compound	method	remark	result
single W atom adsorbed on Cu(100) at a biaxial strain of −1.5%	r2SCAN+rVV10	not checked against measurements; functionals disagree on its spin	hopping diffusion barrier in the easiest direction 0.634 eV; barrier for exchange with a surface atom 0.863 eV
single W adatom on Si-substituted Mo(110) (Si in 1/4 of the top layer)	PBEsol	not checked against measurements; the added element's arrangement is assumed	hopping diffusion barrier in the easiest direction 1.047 eV; barrier for exchange with a surface atom 0.740 eV
lone Ru adatom on Ru(0001) capped with one pseudomorphic Ni monolayer	r2SCAN+rVV10	not checked against measurements; the adatom is metastable, as it's lower once it enters or rearranges the surface; it may sink or react before it hops; it's partly embedded in the top layer; the added element's arrangement is assumed	hopping diffusion barrier in the easiest direction 0.519 eV
single Cu adatom on Bi-substituted Co(0001) (Bi in 1/4 of the top layer)	r2SCAN+rVV10	not checked against measurements; the adatom is metastable, as it's lower once it enters or rearranges the surface; the added element's arrangement is assumed	hopping diffusion barrier in the easiest direction 0.424 eV; barrier for exchange with a surface atom 0.680 eV
a single Co adatom on Ta(110) with Al in a quarter of its top layer	r2SCAN+rVV10	not checked against measurements; the added element's arrangement is assumed	hopping diffusion barrier in the easiest direction 0.865 eV; barrier for exchange with a surface atom 1.174 eV
Cu adatom on W(211)	PBEsol	the same calculation in r2SCAN+rVV10 missed its lab check on barriers	hopping diffusion barrier in the easiest direction 0.361 eV; hopping diffusion barrier in the second easiest direction 0.956 eV
Rh self-adatom on Rh(111) with 25 at.% Cu in the outermost layer	RPBE	not checked against measurements; the added element's arrangement is assumed	hopping diffusion barrier in the easiest direction 0.365 eV
Rh/TiN(100) (single adatom, bare surface)	r2SCAN+rVV10	this method missed its lab check on barriers; the program warned about an electronic state	hopping diffusion barrier in the easiest direction 0.434 eV
Ir self-adatom on Ir(111) with 25 at.% W in the outermost layer	PBEsol	not checked against measurements; the added element's arrangement is assumed	hopping diffusion barrier in the easiest direction 1.038 eV